Calculated properties

* reaction Co(iPr-amd)* → Co(CH3CH(CH3)NC(CH2)NCH(CH3)CH3)* + H* on Co/Si-terminated CoSi2(110), iPr-amd: N,N'-diisopropylacetamidinate: rev-vdW-DF2 (remark: a much lower path may exist) C–H distance in the transition state, breaking bond 1.49 Å, imaginary frequency of the transition state (magnitude, rigid slab) 740 cm-1, net Bader charge of the adsorbate at the transition state -1.48 e, ZPE correction to Ea,fwd -0.18 eV
* Ir(hfac)(CO)2* → Ir(CF3C(O)CC(CF3)O)(CO)2* + H* on Ir(111) with 5.6 NH nm⁻² preadsorbed, 1.61 nm² cell, hfac: hexafluoroacetylacetonate: rev-vdW-DF2 (remark: the layer has a lower arrangement that the search missed; the barrier may be too high, as the path starts above the reactants' lowest state; counts from the reactant's rearranged layer; the top may be too high, as its layer is in a higher form than the reactant's; the search may have missed a lower arrangement of the layer) C–H distance in the transition state, breaking bond 1.48 Å, imaginary frequency of the transition state (magnitude, rigid slab) 737 cm-1, net Bader charge of the adsorbate at the transition state -0.86 e, ZPE correction to Ea,fwd -0.19 eV
* reaction Ni(CH2CHCH2)(Cp)* → Ni(CH2CHCH)(Cp)* + H* on Ni/Si-terminated NiSi(111) precovered with 7.8 Ni per nm², periodic surface cell of 1.16 square nanometres: rev-vdW-DF2 (remark: the barrier may be far too high, as the path may not begin at the reactant's lowest pose) C–H distance in the transition state, breaking bond 1.70 Å, imaginary frequency of the transition state (magnitude, rigid slab) 908 cm-1, net Bader charge of the adsorbate at the transition state -0.52 e, ZPE correction to Ea,fwd -0.08 eV